First-principles data

r²SCAN gives an unsupported Ø 1.26 nm nanowire with [100] axial orientation, made of molybdenum (Mo) (No. 229) (25 atoms/cell) (remark: not checked against measurements) an energy per atom relative to the bulk crystal at 0 K of 1.012 eV atom⁻¹ and a surface excess energy based on nominal area at 0 K of 3.25 J m⁻².
RPBE on rescaled r²SCAN geometries predicts that a self-supporting film (orientation (0001), thickness 1.75 nm) of molybdenum monophosphide (MoP) (No. 187) (11 atomic planes, top and bottom surfaces terminated by molybdenum) (remark: not checked against measurements) has an energy per atom relative to the bulk crystal at 0 K (excess atoms referenced to Mo metal) of 0.303 eV atom⁻¹ and a nominal-area surface energy γ (0 K, excess atoms at the chemical potential of bulk Mo metal) of 2.91 J m⁻².